Calculated properties

Within RPBE on rescaled PBEsol geometries, a suspended (111)-oriented film, 3.02 nm in thickness, of cubic Al1 Co1 in Pm3̄m, no. 221 (37 atomic layers, Al-terminated on both sides, T = 300 K, transport along [101̄]) (remark: not checked against measurements) is found to have a ballistic conductance per width (Fermi level shifted by -0.2 eV) of 15.6 G₀/nm, a ballistic conductance per width (Fermi level shifted by -0.1 eV) of 16.2 G₀/nm, a ballistic conductance per width (Fermi level shifted by +0.1 eV) of 16.0 G₀/nm and a ballistic conductance per width (Fermi level shifted by +0.2 eV) of 19.7 G₀/nm.
The recoil ejection of SiH from the surface of Si(110) surface with every top-layer atom capped by a single H (kick 25° from the outward normal at a random open azimuth to the group SiH as a whole, which has 3 Si-Si bonds to the surface and whose Si lies 1.22 Å below the highest atom, 1.25 nm² cell at 0 K, one trajectory after a recoil of 11.61 eV) was studied in r²SCAN molecular dynamics, where its greatest force pulling the SiH back equals 3.56 eV/Å, its rise of the SiH at the greatest force equals 1.38 Å, its angle of its flight from the normal (as the SiH comes clear) equals 49 degrees, its kinetic energy of its lateral motion (as the SiH comes clear) equals 1.13 eV, its kinetic energy of its rotation and vibration (as the SiH comes clear) equals 0.17 eV and its kinetic energy of the slab (as the SiH comes clear) equals 1.80 eV.
the (30-34)[1-210] symmetric tilt grain boundary in hcp Os was studied in RPBE (remark: the same calculation in r2SCAN missed its lab check), where its grain boundary energy equals 2.150 J/m².
An O atom (bonded to 3 Ga; 3.17 Å from the defect) at an O vacancy holding one H (charge -1; as H on metal; the missing O was bonded to 3 Ga; nearest metals Ga at 1.5 Å, Ga at 1.6 Å, Ga at 2.1 Å, Ga at 2.7 Å and Ga at 3.4 Å) in non-crystalline In–Ga–Zn oxide with [In]:[Ga]:[Zn] = 1:4:1 was studied in HSE06 on r²SCAN geometries (remark: such values missed their lab check; a learned potential made the glass; metals trap two of the electrons, and in HSE06 such forms are almost never as stable as charge +1; the sign means little, as η is near 1), where its quadrupole coupling C_Q of ¹⁷O equals 4.48 MHz.
Within PBEsol on HSE06 geometries, Cu on Ti's site in tetragonal SrTiO3 in I4/mcm (charge -1, spin 1, about C1 symmetry, nucleus: Ti with 6 O at 1.87 to 2.04 Å, 3.85 Å from the atom with the most spin, mean of 3 alike) (remark: hardly checked against measurements for such a metal; some of the distortion may be the host's own) is found to have an isotropic ⁴⁷Ti hyperfine coupling a of -5.15 MHz and an axial ⁴⁷Ti hyperfine coupling b (A∥ = a + 2b) of -0.88 MHz.
Ge on N's site in wurtzite AlN in P63mc (charge +1, spin 1, about Cs symmetry, nucleus: N with 4 Al at 1.88 to 1.91 Å, 3.24 Å from the atom with the most spin) was studied in DD-PBE0 on HSE06 geometries, where its isotropic ¹⁴N hyperfine coupling a equals 4.42 MHz, its axial ¹⁴N hyperfine coupling b (A∥ = a + 2b) equals 1.27 MHz, its quadrupole coupling eQVzz/h of ¹⁴N equals 0.36 MHz and its net spin on the atom (in its Voronoi cell) equals 0.050 electrons.
Within RPBE + defect scattering theory, hexagonal Al5 W1 in P6₃22, no. 182 (remark: not checked against measurements; only the initial slope, as a whole at.% may add far less) is found to have a residual resistivity per at.% of excess Al (dilute limit, with Al on W's site as the compensating defect) of 114 μΩ cm.
Within r2SCAN, an O atom (bonded to 1 Ga and 2 Zn; 3.62 Å from the defect) at an O vacancy (charge +2; the missing O was bonded to 1 In and 2 Ga; nearest metals In at 2.5 Å, Ga at 2.6 Å, Ga at 2.8 Å, Zn at 3.3 Å and Zn at 3.3 Å) in InGaZnO₄ (amorphous, low density, 4.75 g/cm³) (remark: such values missed their lab check; a learned potential made the glass) is found to have a quadrupole coupling C_Q of ¹⁷O of 5.25 MHz and a field-gradient asymmetry η of 0.08.